Calculated properties

the Si-terminated fluorite CoSi2(111) / 11.4 N atoms per nm² / Si-terminated fluorite CoSi2(111) junction, listed from the bottom up, close-packed rows parallel, the two leads twinned / r2SCAN (remark: this method missed its lab check; an idealized interface; a lower structure may exist) / W_sep,min 2.16 J m⁻²